Computed values

MoTi$_5$ (P6/mmm) by r2SCAN meta-GGA → V/N 16.6 Å3/atom